Computed values

crystal, system, theory, remark, core-level Al 2p3/2 binding-energy shift (relative to the substrate's own line) [eV]
clean (0001) face of Al2O3 in the alpha phase, "surface Al atom (bonded to 3 O, and to F of the adsorbate; 0.2 Å above the adsorbate-free surface's top heavy atom) beside intact adsorbed CF4, adsorption density 0.73 nm⁻²", PBEsol ΔSCF on r2SCAN+rVV10 geometries, "its lab check passed, but had no case like this", 0.48